DFT results

According to r2SCAN+rVV10, Y2O2IBr (P4mm) has an E_f of -3.15 eV per atom.

According to DFT (r2SCAN), NaPdH (P-6m2) has an E_f of -0.22 eV per atom.

According to r2SCAN+D4, AlGeS₃ (No. 148) has an E_f of -0.76 eV per atom.

At the DFT (r2SCAN) level, TiFeSn (No. 216) shows an E_f of -0.11 eV per atom.

At the r2SCAN+rVV10 level, SrAu5 (P6/mmm) shows an E_f of -0.46 eV per atom.

At the DFT (r2SCAN) level, Y3Ge4 (Cmcm) shows an E_f of -0.87 eV per atom.

According to DFT (r2SCAN), Tc2OsC (P-6m2) has an E_f of -0.07 eV per atom.

According to vdW-DF-cx, orthorhombic SrCuO₂ has an E_f of -1.84 eV per atom.